MgGa₂SSe₃ [P1] by r²SCANh -> calculated E_gap 3.17 eV
ZrTaCoNi₃ [Cc] by SevenNet-0 (machine-learned potential) -> volume per atom 13.4 Å³/atom